Computed values

RPBE run on silicon-containing Σ = 13 (510)[001] symmetrical tilt boundary in body-centred cubic Mo, 1.32 solute atoms per nm² (remark: the same calculation in r2SCAN missed its lab check) finished: E_seg at the most stable site (reference: most stable site in bulk Mo, negative = bound) = -0.98 eV